Simulation summary

## Ba2 Nb1 O6 Sn1 (P4/mmm), at 5 GPa
PBE results
near-Fermi-level density of states (DOS, window half-width ≈ 0.2 eV): 0.292 states/eV per atom